{"compound": "Zr6MnSn2", "space_group": "P-62m", "system": "neutral Zr antisite on the Sn site (Zr_Sn), simulation box of 27 atoms", "method": "r2SCAN+SOC", "average DOS within approximately ±0.4 eV of the Fermi level [states/eV per atom]": 1.020}
{"compound": "LaTi2AlO6", "space_group": "Pmc21", "system": "neutral missing O atom (v_O) (site 3 of 4), simulation box of 40 atoms", "method": "LDA", "average DOS within approximately ±0.4 eV of the Fermi level [states/eV per atom]": 0.491}
{"compound": "Ga2Al3", "space_group": "R-3m", "method": "HSE06", "average DOS within approximately ±0.4 eV of the Fermi level [states/eV per atom]": 0.331}
{"compound": "La2Zn2Al3", "space_group": "Cmcm", "method": "PBEsol", "average DOS within approximately ±0.4 eV of the Fermi level [states/eV per atom]": 0.614}
{"compound": "BaIr8P4", "space_group": "I4/m", "method": "HSE06", "average DOS within approximately ±0.4 eV of the Fermi level [states/eV per atom]": 0.293}
{"compound": "Ir2Ga", "space_group": "P2/m", "system": "neutral Ir vacancy (next to 2 Ga and 10 Ir), 24-atom cell", "method": "rev-vdW-DF2", "average DOS within approximately ±0.4 eV of the Fermi level [states/eV per atom]": 0.639}
{"compound": "Fe4CoNi15", "space_group": "P4/mmm", "system": "Mn incorporated on the Fe sublattice (Mn_Fe) (site 2 of 2), doped with 25% manganese", "method": "HSE06", "average DOS within approximately ±0.4 eV of the Fermi level [states/eV per atom]": 0.199, "spin polarisation near the Fermi level [%]": 1.45, "total spin magnetic moment of the cell [μ_B]": 28.14, "largest atomic spin magnetic moment [μ_B]": 3.962}
{"compound": "Au9CuIn2", "space_group": "P4/mmm", "system": "Hg incorporated on the Au sublattice (Hg_Au) (site 3 of 4), 1 out of 18", "method": "rMS-RPBEl", "average DOS within approximately ±0.4 eV of the Fermi level [states/eV per atom]": 0.322}
{"compound": "Sc6MnGa5", "space_group": "Immm", "system": "Zr incorporated on the Sc sublattice (Zr_Sc) (next to 6 Ga, 2 Mn and 6 Sc), 1 out of 12", "method": "PBEsol", "remark": "doubtful: it relaxed to a cell whose proportions differ from the given one's by over 8%", "average DOS within approximately ±0.4 eV of the Fermi level [states/eV per atom]": 0.420}
{"compound": "Ti4W4C5", "space_group": "R3m", "system": "Hf incorporated on the Ti sublattice (Hf_Ti) (3-fold site), 1 out of 8", "method": "LDA", "average DOS within approximately ±0.4 eV of the Fermi level [states/eV per atom]": 0.470}
{"compound": "ThSi2-type YSi2", "space_group": "I41/amd", "method": "LDA", "average DOS within approximately ±0.4 eV of the Fermi level [states/eV per atom]": 0.435}
{"compound": "Sr3Ni4Sb4", "space_group": "I-42m", "system": "neutral Ni-on-Sb antisite, 33-atom cell", "method": "HISS", "average DOS within approximately ±0.4 eV of the Fermi level [states/eV per atom]": 0.380}